Computed values

* 4H-SiC (P63mc), Ni on Si's site, 4H polytype, charge -2, spin 1, on the hexagonal site of Si, about C3v symmetry, nucleus: Ni with 4 C at 2.01 to 2.03 Å, part of the defect and with the most spin: DFT-HSE06 (remark: transition-metal guests' couplings missed their lab check; the orbital term is left out, and may be large) dipolar hyperfine parameter T for ⁶¹Ni (A∥ = A_iso + 2T) 18.0 MHz